We ran HSE06 on MoSi2-type Ti2Zn and found that its density of states within about 0.2 eV of the Fermi energy is 0.576 states/eV per atom and its mean magnitude of the group velocity on the Fermi surface is 4.108 10⁵ m/s.

We ran GFN1-xTB (tight binding) on Al5PAs4 (I-4m2) and found that its lowest optical phonon frequency at Γ (imaginary shown as negative) is 54.31 cm-1.

When Ge2N2O (Cmc21) (+1.6% biaxial strain in the (001) plane, other dimensions held) is calculated with r2SCAN, the average nearest-neighbor distance is 1.789 Å, the shortest center-to-vertex distance in the Ge coordination polyhedron is 1.764 Å and the d_max from Ge to its first coordination shell is 1.842 Å.

When rhombohedral LuFClI (R3m, #160) (on the lattice of LaFClI) is calculated with HSE06+D3(BJ), the calculated E_g (direct) is 4.389 eV.

When orthorhombic Ca4AlGa3O10 (Fmm2, #42) is calculated with LDA (remark: doubtful: it includes the strain energy of another functional's geometry), the ΔE_f is -2.8 eV atom⁻¹.

When orthorhombic Ta2NbPt3Al6 (Cmmm, #65) is calculated with MS2 (remark: doubtful: it includes the strain energy of another functional's geometry), the enthalpy of mixing ΔH_mix from the P4/mmm end members NbPtAl2 and TaPtAl2 is 1.091 meV atom⁻¹.

When La2CoRh2Ni (C2/m) (+1.6% uniaxial strain along [010]) is calculated with PBEsol (remark: without LO-TO splitting), the top zone-centre optical mode is 247 cm-1.

When PbCd2SSe2 (P-3m1) is calculated with PBEsol (remark: doubtful: the gap is so narrow that the bands may be crossed or inverted), the calculated E_g (direct) is 0.876 eV.

When Lu3GaO6 (Cmc21) (at 12 GPa) is calculated with r2SCAN, the static ε_r is 11.

When hexagonal HfAgGe (P-6m2, #187) is calculated with HSE06, the calculated bandgap is 0.0 eV.

We ran PBEsol+DMFT on rhombohedral V4Cr (R-3m, #166) and found that its largest local d moment surviving at long times in the paramagnet is 0.282 μ_B, its maximum equal-time d-shell moment is 1.964 μ_B and its quasiparticle mass enhancement is 1.297.

We ran r2SCAN on tetragonal FeAu3 (I4/mmm, #139) (remark: without LO-TO splitting) and found that its top zone-centre optical mode is 162 cm-1.